Calculated properties

[DFT (r2SCAN)] Hf3ZrN4(01-18) surface (R-3m, #166): surface energy = 1.63 J/m2
[DFT (r2SCAN)] AcN (P63mc): energy of formation = -1.29 eV/atom
[DFT (r2SCAN)] Th2CoC(010) surface (Cmcm, #63) (remark: on the Th side of (010), nearest to Co): energy of N2's fragments side by side in r2SCAN = -3.33 eV
[DFT (r2SCAN)] BaAgTl3(112) surface (I4mm, #107) (remark: on the Tl side of (112), next to Ag, Ba and Tl): energy of H2's fragments side by side in r2SCAN = 0.06 eV
[hybrid DFT (HSE06)] MgCdGe2P4 (I-4, #82): calculated band gap = 2.18 eV
[hybrid DFT (HSE06)] ZnNiGeO4 (P4_122, #91): largest atomic moment = 1.70 μB, magnetisation = 0.00 T, lead of parallel spins over the best other order = -2 meV per magnetic atom
[a hydrogen-like model (on r2SCAN+rVV10's band mass)] In4Sb3As (P-43m, #215), point defect As_i (remark: a hydrogen-like estimate): defect's donor level by HSE06, below the conduction-band bottom = 0.00 eV
[hybrid DFT (HSE06)] ScZn8In7P8S8 (P1, #1): calculated band gap = 1.90 eV
[r2SCAN+rVV10] Sc2Ni2Sn (P4/mbm, #127): energy of formation = -0.61 eV/atom
[DFT (r2SCAN)] ThNi5Si3(001) surface (Cmcm, #63), NSP calculation: surface energy = 2.11 J/m2
[hybrid DFT (HSE06)] K2Bi8Se13 (C2/m): calculated least direct gap = 1.47 eV; vs observed: K2Bi8Se13 (β, P21/m): optical gap = 0.54 eV (approximate value, optical)
[the study of a defect (r2SCAN, against HSE06's band edges)] Cu2CdGeSeS3 (Cm), interstitial C: defect's formation energy in mid-gap, under the growth that favours it = 3.94 eV, interstitial's formation energy in mid-gap, from its element = 3.94 eV
[DFT (r2SCAN)] SrCu3Ru4O12 (Im-3): shear modulus = 101 GPa, Young's modulus = 266 GPa
[DFT (r2SCAN)] potassium beryllium phosphate (Pna2_1, #33): calculated band gap = 6.07 eV
[r2SCAN+U, at the ground state's structure] lanthanum monosilicate (P2_1/c, #14): estimated depth of Ce³⁺'s 5d level below the conduction band = 0.50 eV
[r2SCAN+rVV10] MnNb3Se8 (P-6m2, #187): volume = 22.0 Å³/atom
[DFT (r2SCAN)] Hf3InN (Cmcm, #63): net moment = 0.00 μB/atom
[DFT (r2SCAN)] BaY2Si2O7F2 (P-1): depth of the self-trapped electron's level = 1.74 eV, electron self-trapping energy = 0.59 eV
[DFT (r2SCAN)] YCo2GeC (Cmcm), (110) surface: work function = 3.02 eV
[a hydrogen-like model (on r2SCAN's band mass)] Ru2SeS3 (P2_1, #4), point defect P_S (remark: a hydrogen-like estimate): defect's acceptor level, above the valence-band top = 0.08 eV, defect's deepest level, from the nearer band edge = 0.08 eV
[r2SCAN+rVV10] ScNi2In (Fm-3m, #225): net moment = 0.00 μB/atom
[r2SCAN+rVV10] aluminium sulphide (R-3m, #166): energy of formation = -1.18 eV/atom; vs observed: Al2S3 (P61): formation enthalpy = -172.9 kcal/mol, or -1.5 eV/atom (298 K, combustion microbomb calorimetry)
[r2SCAN+rVV10] bismuth selenide chloride (Pnma, #62): volume = 26.6 Å³/atom
[DD-RSH-CAM with spin-orbit coupling] AgAlSiTe4 (I-4, #82): calculated excess of the least direct gap over the band gap by DD-RSH-CAM = 0.74 eV